ScAgSe2 (No. 113) was studied in DFT (r2SCAN), where its net magnetic moment μ equals 0.00 μB per atom.
scheelite-type CaSeO4 was studied in optB86b-vdW, where its net magnetic moment μ equals 0.00 μB per atom.
AlCaSi (No. 109) was studied in DFT (r2SCAN), where its net magnetic moment μ equals 0.00 μB per atom.
W2ScLuN6 (No. 146) was studied in r2SCAN+rVV10, where its net magnetic moment μ equals 0.00 μB per atom.
Co2NiLi6O6F3 (No. 12) was studied in r2SCAN+U (remark: the magnetic order is undecided), where its net magnetic moment μ equals 0.06 μB per atom.
Within r2SCAN+rVV10, ScPS4 (No. 2) is found to have a net magnetic moment μ of 0.00 μB per atom.
Within rev-vdW-DF2, HfBeF6 (No. 148) is found to have a net magnetic moment μ of 0.00 μB per atom.
TaN (No. 194) was studied in DFT (r2SCAN), where its net magnetic moment μ equals 0.00 μB per atom.
HgSbF3 (R3m) was studied in rev-vdW-DF2, where its net magnetic moment μ equals 0.00 μB per atom.
In2CaN2 (No. 194) was studied in DFT (r2SCAN), where its net magnetic moment μ equals 0.00 μB per atom.
Within DFT (r2SCAN), YVO4 (I41/amd) is found to have a net magnetic moment μ of 0.00 μB per atom.
MoTi2H2 (No. 139) was studied in DFT (r2SCAN), where its net magnetic moment μ equals 0.00 μB per atom.
Within hybrid DFT (HSE06), LaPbO2Br (No. 63) is found to have a net magnetic moment μ of 0.00 μB per atom.
Os2TcZr3 (No. 164) was studied in DFT (r2SCAN), where its net magnetic moment μ equals 0.00 μB per atom.
Within r2SCAN+rVV10, ScZn10Al2 (Immm) is found to have a net magnetic moment μ of 0.00 μB per atom.
lithium niobite (NbLiO2) was studied in rev-vdW-DF2, where its net magnetic moment μ equals 0.00 μB per atom.
inverse perovskite LiSrH3 (Pm-3m) was studied in r2SCAN+rVV10, where its net magnetic moment μ equals 0.00 μB per atom.
Within r2SCAN+rVV10, Tc2Al3 (P-3m1) is found to have a net magnetic moment μ of 0.00 μB per atom.
Within DFT (r2SCAN), TlCu4S3 (P4/mmm) is found to have a net magnetic moment μ of 0.00 μB per atom.
Ac5CoSe4 (R-3m) was studied in DFT-PBEsol, where its net magnetic moment μ equals 0.00 μB per atom.
Within DFT (r2SCAN), Bi3LiO4Br2 (No. 38) is found to have a net magnetic moment μ of 0.00 μB per atom.
Within r2SCAN+rVV10, NiK2H5 (No. 123) is found to have a net magnetic moment μ of 0.00 μB per atom.
Within hybrid DFT (HSE06), Ag2S (No. 63) is found to have a net magnetic moment μ of 0.00 μB per atom.
Within DFT (r2SCAN), ZrAuTl (F-43m) is found to have a net magnetic moment μ of 0.00 μB per atom.
Within DFT (r2SCAN), WBeN2 (No. 186) is found to have a net magnetic moment μ of 0.00 μB per atom.
Within DFT (r2SCAN), Al4Ba3Si (No. 186) is found to have a net magnetic moment μ of 0.00 μB per atom.
Ba2GaGe3 (P-6m2) was studied in DFT (r2SCAN), where its net magnetic moment μ equals 0.00 μB per atom.
LiCdSb (P63mc) was studied in r2SCAN+rVV10, where its net magnetic moment μ equals 0.00 μB per atom.
TlPo (No. 225) was studied in r2SCAN+rVV10, where its net magnetic moment μ equals 0.00 μB per atom.
Within r2SCAN+rVV10, HfAgRbTe3 (No. 11) is found to have a net magnetic moment μ of 0.00 μB per atom.
BaCa3TiN4 (I41/a) was studied in DFT (r2SCAN), where its net magnetic moment μ equals 0.00 μB per atom.
Within DFT (r2SCAN), Na3BN2 (I4/mmm) is found to have a net magnetic moment μ of 0.00 μB per atom.